Calculations on an isolated pair of neutral Br and Cs atoms (lowest electronic state found, classical scattering by the repulsive part of the potential, by centre-of-mass energy) with scalar-relativistic r2SCAN (remark: not checked against measurements) yield a MTCS at 100 eV of 5.73 Å², a MTCS at 300 eV of 3.44 Å², a MTCS at 1000 eV of 1.84 Å² and a MTCS at 3000 eV of 0.958 Å².
Calculations on the Cl + Zr system (two neutral atoms in free space) (lowest electronic state found, classical scattering, repulsive part of the potential, vs. center-of-mass energy) with scalar-relativistic CCSD(T) (remark: not checked against measurements; less sure, as one determinant describes the pair poorly) yield a MTCS at 100 eV of 4.10 Å², a MTCS at 300 eV of 2.46 Å², a MTCS at 1000 eV of 1.20 Å² and a MTCS at 3000 eV of 0.575 Å².
Calculations on the Se + Rb system (two neutral atoms in free space) (lowest electronic state found, classical scattering, repulsive part of the potential, vs. center-of-mass energy) with scalar-relativistic PBE0 (remark: not checked against measurements) yield a MTCS at 100 eV of 4.67 Å², a MTCS at 300 eV of 2.80 Å², a MTCS at 1000 eV of 1.47 Å² and a MTCS at 3000 eV of 0.773 Å².
With scalar-relativistic LDA, we obtain for the Se + Cd system (two neutral atoms in free space) (lowest electronic state found, classical scattering, repulsive part of the potential, vs. center-of-mass energy) (remark: not checked against measurements) a MTCS at 100 eV of 4.52 Å², a MTCS at 300 eV of 2.94 Å², a MTCS at 1000 eV of 1.66 Å² and a MTCS at 3000 eV of 0.867 Å².
Calculations on the Mg + Ir system (two neutral atoms in free space) (lowest electronic state found, classical scattering, repulsive part of the potential, vs. center-of-mass energy) with scalar-relativistic LDA (remark: not checked against measurements) yield a MTCS at 100 eV of 3.70 Å², a MTCS at 300 eV of 2.28 Å², a MTCS at 1000 eV of 1.19 Å² and a MTCS at 3000 eV of 0.598 Å².
Calculations on the Ne + Cu system (two neutral atoms in free space) (lowest electronic state found, classical scattering, repulsive part of the potential, vs. center-of-mass energy) with scalar-relativistic LDA (remark: not checked against measurements) yield a MTCS at 100 eV of 2.54 Å², a MTCS at 300 eV of 1.46 Å², a MTCS at 1000 eV of 0.694 Å² and a MTCS at 3000 eV of 0.322 Å².
With scalar-relativistic CCSD(T), we obtain for the Mg + W system (two neutral atoms in free space) (lowest electronic state found, classical scattering, repulsive part of the potential, vs. center-of-mass energy) (remark: not checked against measurements; less sure, as one determinant describes the pair poorly) a MTCS at 300 eV of 2.25 Å², a MTCS at 1000 eV of 1.15 Å² and a MTCS at 3000 eV of 0.578 Å².
Calculations on the Ne + Bi system (two neutral atoms in free space) (lowest electronic state found, classical scattering, repulsive part of the potential, vs. center-of-mass energy) with scalar-relativistic MP2 (remark: not checked against measurements) yield a MTCS at 100 eV of 3.81 Å², a MTCS at 300 eV of 2.32 Å², a MTCS at 1000 eV of 1.18 Å² and a MTCS at 3000 eV of 0.579 Å².
Calculations on the C + La system (two neutral atoms in free space) (lowest electronic state found, classical scattering, repulsive part of the potential, vs. center-of-mass energy) with scalar-relativistic CCSD(T) (remark: not checked against measurements; less sure, as one determinant describes the pair poorly) yield a MTCS at 100 eV of 2.94 Å², a MTCS at 300 eV of 1.70 Å², a MTCS at 1000 eV of 0.803 Å² and a MTCS at 3000 eV of 0.353 Å².
Calculations on the O + Ti system (two neutral atoms in free space) (lowest electronic state found, classical scattering, repulsive part of the potential, vs. center-of-mass energy) with scalar-relativistic LDA (remark: not checked against measurements) yield a MTCS at 100 eV of 1.94 Å², a MTCS at 300 eV of 1.18 Å², a MTCS at 1000 eV of 0.569 Å² and a MTCS at 3000 eV of 0.232 Å².
With scalar-relativistic MP2, we obtain for the Te + Lu system (two neutral atoms in free space) (lowest electronic state found, classical scattering, repulsive part of the potential, vs. center-of-mass energy) (remark: not checked against measurements) a MTCS at 100 eV of 5.64 Å², a MTCS at 300 eV of 3.60 Å² and a MTCS at 1000 eV of 2.04 Å².
Calculations on an isolated pair of neutral Ni and Sn atoms (lowest electronic state found, classical scattering by the repulsive part of the potential, by centre-of-mass energy) with scalar-relativistic LDA (remark: not checked against measurements) yield a MTCS at 100 eV of 4.27 Å², a MTCS at 300 eV of 2.75 Å², a MTCS at 1000 eV of 1.49 Å² and a MTCS at 3000 eV of 0.796 Å².
Calculations on the W + Hg system (two neutral atoms in free space) (lowest electronic state found, classical scattering, repulsive part of the potential, vs. center-of-mass energy) with scalar-relativistic LDA (remark: not checked against measurements) yield a MTCS at 100 eV of 5.68 Å², a MTCS at 300 eV of 3.75 Å², a MTCS at 1000 eV of 2.24 Å² and a MTCS at 3000 eV of 1.32 Å².
With scalar-relativistic PBE0, we obtain for the Sc + Re system (two neutral atoms in free space) (lowest electronic state found, classical scattering, repulsive part of the potential, vs. center-of-mass energy) (remark: not checked against measurements) a MTCS at 100 eV of 3.98 Å², a MTCS at 300 eV of 2.60 Å², a MTCS at 1000 eV of 1.48 Å² and a MTCS at 3000 eV of 0.788 Å².
Calculations on the Be + Ne system (two neutral atoms in free space) (lowest electronic state found, classical scattering, repulsive part of the potential, vs. center-of-mass energy) with scalar-relativistic Hartree-Fock (remark: not checked against measurements) yield a MTCS at 100 eV of 1.25 Å², a MTCS at 300 eV of 0.611 Å², a MTCS at 1000 eV of 0.199 Å² and a MTCS at 3000 eV of 0.0628 Å².
With scalar-relativistic ωB97M-V, we obtain for the Na + Ca system (two neutral atoms in free space) (lowest electronic state found, classical scattering, repulsive part of the potential, vs. center-of-mass energy) (remark: not checked against measurements) a MTCS at 100 eV of 2.96 Å², a MTCS at 300 eV of 1.50 Å², a MTCS at 1000 eV of 0.689 Å² and a MTCS at 3000 eV of 0.285 Å².
Calculations on an isolated pair of neutral Ar and Pt atoms (lowest electronic state found, classical scattering by the repulsive part of the potential, by centre-of-mass energy) with scalar-relativistic Hartree-Fock (remark: not checked against measurements) yield a MTCS at 100 eV of 4.27 Å², a MTCS at 300 eV of 2.67 Å², a MTCS at 1000 eV of 1.48 Å² and a MTCS at 3000 eV of 0.762 Å².
With scalar-relativistic Hartree-Fock, we obtain for the Na + Ru system (two neutral atoms in free space) (lowest electronic state found, classical scattering, repulsive part of the potential, vs. center-of-mass energy) (remark: not checked against measurements) a MTCS at 100 eV of 3.47 Å², a MTCS at 300 eV of 1.98 Å², a MTCS at 1000 eV of 0.970 Å² and a MTCS at 3000 eV of 0.460 Å².
With scalar-relativistic LDA, we obtain for the B + Hf system (two neutral atoms in free space) (lowest electronic state found, classical scattering, repulsive part of the potential, vs. center-of-mass energy) (remark: not checked against measurements) a MTCS at 100 eV of 2.44 Å², a MTCS at 300 eV of 1.44 Å², a MTCS at 1000 eV of 0.695 Å² and a MTCS at 3000 eV of 0.318 Å².
With scalar-relativistic CCSD(T), we obtain for the Ni + Zn system (two neutral atoms in free space) (lowest electronic state found, classical scattering, repulsive part of the potential, vs. center-of-mass energy) (remark: not checked against measurements) a MTCS at 100 eV of 3.50 Å² and a MTCS at 300 eV of 2.19 Å².
With scalar-relativistic CCSD(T), we obtain for an isolated pair of neutral Cd and Tl atoms (lowest electronic state found, classical scattering by the repulsive part of the potential, by centre-of-mass energy) (remark: not checked against measurements) a MTCS at 100 eV of 5.88 Å² and a MTCS at 300 eV of 3.87 Å².
Calculations on the As + Hg system (two neutral atoms in free space) (lowest electronic state found, classical scattering, repulsive part of the potential, vs. center-of-mass energy) with scalar-relativistic CCSD(T) (remark: not checked against measurements) yield a MTCS at 100 eV of 4.91 Å², a MTCS at 300 eV of 3.22 Å², a MTCS at 1000 eV of 1.83 Å² and a MTCS at 3000 eV of 1.00 Å².
With scalar-relativistic ωB97M-V, we obtain for the Li + Mn system (two neutral atoms in free space) (lowest electronic state found, classical scattering, repulsive part of the potential, vs. center-of-mass energy) (remark: not checked against measurements) a MTCS at 100 eV of 1.49 Å², a MTCS at 300 eV of 0.735 Å², a MTCS at 1000 eV of 0.298 Å² and a MTCS at 3000 eV of 0.111 Å².
Calculations on the Mg + Nb system (two neutral atoms in free space) (lowest electronic state found, classical scattering, repulsive part of the potential, vs. center-of-mass energy) with scalar-relativistic r2SCAN (remark: not checked against measurements) yield a MTCS at 100 eV of 3.71 Å², a MTCS at 300 eV of 2.06 Å², a MTCS at 1000 eV of 0.998 Å² and a MTCS at 3000 eV of 0.468 Å².
With scalar-relativistic Hartree-Fock, we obtain for the Zn + Zr system (two neutral atoms in free space) (lowest electronic state found, classical scattering, repulsive part of the potential, vs. center-of-mass energy) (remark: not checked against measurements) a MTCS at 100 eV of 4.16 Å², a MTCS at 300 eV of 2.52 Å², a MTCS at 1000 eV of 1.40 Å² and a MTCS at 3000 eV of 0.747 Å².
With scalar-relativistic CCSD(T), we obtain for the Si + Br system (two neutral atoms in free space) (lowest electronic state found, classical scattering, repulsive part of the potential, vs. center-of-mass energy) (remark: not checked against measurements) a MTCS at 100 eV of 3.68 Å², a MTCS at 300 eV of 2.06 Å², a MTCS at 1000 eV of 1.02 Å² and a MTCS at 3000 eV of 0.470 Å².
With scalar-relativistic LDA, we obtain for the W + Au system (two neutral atoms in free space) (lowest electronic state found, classical scattering, repulsive part of the potential, vs. center-of-mass energy) (remark: not checked against measurements) a MTCS at 100 eV of 5.42 Å², a MTCS at 300 eV of 3.66 Å², a MTCS at 1000 eV of 2.21 Å² and a MTCS at 3000 eV of 1.31 Å².
With scalar-relativistic CCSD(T), we obtain for the Xe + Pb system (two neutral atoms in free space) (lowest electronic state found, classical scattering, repulsive part of the potential, vs. center-of-mass energy) (remark: not checked against measurements) a MTCS at 100 eV of 6.52 Å², a MTCS at 300 eV of 4.15 Å², a MTCS at 1000 eV of 2.40 Å² and a MTCS at 3000 eV of 1.33 Å².
With scalar-relativistic MP2, we obtain for the Cu + Kr system (two neutral atoms in free space) (lowest electronic state found, classical scattering, repulsive part of the potential, vs. center-of-mass energy) (remark: not checked against measurements) a MTCS at 100 eV of 3.77 Å², a MTCS at 300 eV of 2.37 Å², a MTCS at 1000 eV of 1.35 Å² and a MTCS at 3000 eV of 0.694 Å².
Calculations on the Rh + Os system (two neutral atoms in free space) (lowest electronic state found, classical scattering, repulsive part of the potential, vs. center-of-mass energy) with scalar-relativistic PBE0 (remark: not checked against measurements) yield a MTCS at 100 eV of 4.80 Å², a MTCS at 300 eV of 3.30 Å², a MTCS at 1000 eV of 1.99 Å² and a MTCS at 3000 eV of 1.13 Å².
With scalar-relativistic CCSD(T), we obtain for the Zn + Ga system (two neutral atoms in free space) (lowest electronic state found, classical scattering, repulsive part of the potential, vs. center-of-mass energy) (remark: not checked against measurements; less sure, as one determinant describes the pair poorly) a MTCS at 300 eV of 2.31 Å².
With scalar-relativistic LDA, we obtain for an isolated pair of neutral Ne and Ca atoms (lowest electronic state found, classical scattering by the repulsive part of the potential, by centre-of-mass energy) (remark: not checked against measurements) a MTCS at 100 eV of 2.57 Å², a MTCS at 300 eV of 1.37 Å², a MTCS at 1000 eV of 0.648 Å² and a MTCS at 3000 eV of 0.263 Å².